Computed values

We ran GGA-PBEsol on Co2Cu (I4/mmm) and found that its net magnetic moment is 1.0 μB/atom.
When tetragonal NbAl (P4/mmm) is calculated with HSE, the computed band gap is 0.0 eV.
We ran HSE on BaSrC4 (C2/m) (2 + 2 superlattice) and found that its density is 3.547 g/cm³, its mean distance to the nearest neighbour is 1.784 Å, its lattice constant a is 7.860 Å, its lattice constant b is 4.243 Å, its lattice constant c is 15.60 Å and its β of the conventional cell is 100.6 °.
We ran GGA-PBEsol on monoclinic FeCoNiPt (Pm) ((2+2) SL) and found that its density of states within about 0.4 eV of the Fermi level is 0.902 states/eV per atom, its spin polarisation near the Fermi level is -39.70 % and its largest spin moment on one atom is 2.910 μB.
We ran GGA-PBEsol on ZrNiGe (Pnma) and found that its formation energy is -0.9 eV/atom.
We ran optB88-vdW on orthorhombic In4TeS (Amm2) and found that its density of states within about 0.4 eV of the Fermi level is 0.342 states/eV per atom.
We ran GGA-PBEsol on tetragonal LaNiSiN (P4/nmm) and found that its density of states within about 0.4 eV of the Fermi level is 0.456 states/eV per atom.
When orthorhombic HfFeZn2Ag2 (Imm2) ((1+1) SL) is calculated with SevenNet-0 (machine-learned potential), the volume is 17 Å³/atom.
We ran r²SCAN on cubic W3Pb (Pm-3n) (remark: doubtful: two programs disagree under PBEsol) and found that its extinction coefficient at 589 nm is 3.107.
We ran PBEsol+D3(BJ) on monoclinic SnSeS (Pc) ((2+2) SL) and found that its hole mass (harmonic mean over directions) is 0.643 m_e.
When monoclinic TaNbPd6 (P21/m) ((2+2) SL) is calculated with SOGGA, the density of states within about 0.4 eV of the Fermi level is 0.547 states/eV per atom.
When cubic MgY3C (Pm-3m) is calculated with MACE-MPA-0 (machine-learned potential), the volume is 25 Å³/atom.